Computed values

α-cristobalite SiO2(101) with single silanols (one OH per surface Si) at 4.9 per nm², reaction O-V(C5H5)* + H2O → O-V(OH)* + CpH (co-reactant's ligand exchange; following O-H* + VCp2 → O-V(C5H5)* + CpH; the grafted V is bonded to one O and one OH of the surface), surface cell area 1.63 nm² | transition-state theory on HSE06-D3(BJ)//r2SCAN+rVV10 (remark: r2SCAN+rVV10 missed its lab check on barriers; a lower path may exist; the products lie above the transition state) | common logarithm of the barrier-crossing frequency per free site, in s⁻¹, from the gas at 1 Torr and 100 °C -4.4 | common logarithm of the barrier-crossing frequency per free site, in s⁻¹, from the gas at 1 Torr and 200 °C -3.2 | common logarithm of the barrier-crossing frequency per free site, in s⁻¹, from the gas at 1 Torr and 300 °C -2.4 | common logarithm of the barrier-crossing frequency per free site, in s⁻¹, from the gas at 1 Torr and 400 °C -1.8 | base-10 logarithm of the rate constant (s⁻¹) at 100 °C, with the adsorbed state as the initial state -3.7 | base-10 logarithm of the rate constant (s⁻¹) at 200 °C, with the adsorbed state as the initial state -0.4